Calculated properties

rev-vdW-DF2 gives AlBr2Cl on Al-terminated Al3Ta(110) a minimum adsorbate–surface Al–Ta distance of 2.70 Å, a shortest adsorbate-surface Al-Al bond length of 2.87 Å, a minimum adsorbate–surface Br–Al distance of 2.68 Å, a minimum adsorbate–surface Cl–Al distance of 2.41 Å, a d_max(Al-Br) within the adsorbate of 2.46 Å and an internal Al-Cl bond length of the adsorbate of 2.33 Å.